Task: estimate the r2SCAN result for BaCu2In3 in #191.
Answer: L* 84, redness (a*) 2, CIELAB yellow-blue coordinate b* 8 and CIELAB chroma 8

Task: estimate the r2SCAN result for Sr2PtGe2 in C2/m.
Answer: L* 73, redness (a*) -1, CIELAB yellow-blue coordinate b* 5 and CIELAB chroma 5

Task: estimate the r2SCAN result for FeRhPt2 in #123.
Answer: L* 86, redness (a*) 0.00, CIELAB yellow-blue coordinate b* 0.00 and CIELAB chroma 0.00

Q: What does r2SCAN give for Zr4Ru7Ge6 in #229?
A: The L* is 81, the redness (a*) is -2, the CIELAB yellow-blue coordinate b* is 7 and the CIELAB chroma is 8.

Task: estimate the r2SCAN result for Ba6Zn5Ga in Cmmm.
Answer: L* 83, redness (a*) -2, CIELAB yellow-blue coordinate b* -3 and CIELAB chroma 4

Q: What does r2SCAN+rVV10 give for CsTl2TeSe in #11?
A: The L* is 59, the redness (a*) is 3, the CIELAB yellow-blue coordinate b* is -3 and the CIELAB chroma is 4.

Task: estimate the r2SCAN result for Sc2Ni2In in #127.
Answer: L* 78, redness (a*) 3, CIELAB yellow-blue coordinate b* 1 and CIELAB chroma 3

Q: What does r2SCAN give for TmPdZn in #189?
A: The L* is 79, the redness (a*) is 8, the CIELAB yellow-blue coordinate b* is 7 and the CIELAB chroma is 10.

Task: estimate the r2SCAN result for Y2FeGa in P4/mmm.
Answer: L* 76, redness (a*) -1, CIELAB yellow-blue coordinate b* 0.00 and CIELAB chroma 1

Task: estimate the r2SCAN result for Ga2Al in #65.
Answer: L* 98, redness (a*) 0.00, CIELAB yellow-blue coordinate b* 0.00 and CIELAB chroma 0.00

Q: What does r2SCAN give for PdPt2Ag in #166?
A: The L* is 85, the redness (a*) is 1, the CIELAB yellow-blue coordinate b* is 4 and the CIELAB chroma is 4.

Task: estimate the r2SCAN result for Sr2CaLaO4 in #10.
Answer: L* 22, redness (a*) 28, CIELAB yellow-blue coordinate b* -2 and CIELAB chroma 28

Task: estimate the r2SCAN result for TaW2MoB4 in Pmm2.
Answer: L* 79, redness (a*) 0.00, CIELAB yellow-blue coordinate b* 4 and CIELAB chroma 4

Q: What does r2SCAN give for Ca5Au6In in #71?
A: The L* is 83, the redness (a*) is 3, the CIELAB yellow-blue coordinate b* is 9 and the CIELAB chroma is 10.

Q: What does r2SCAN give for Y2NiIrSi4 in #38?
A: The L* is 75, the redness (a*) is -4, the CIELAB yellow-blue coordinate b* is 5 and the CIELAB chroma is 6.

Task: estimate the r2SCAN result for MgHfAu2 in #123.
Answer: L* 79, redness (a*) 3, CIELAB yellow-blue coordinate b* 11 and CIELAB chroma 11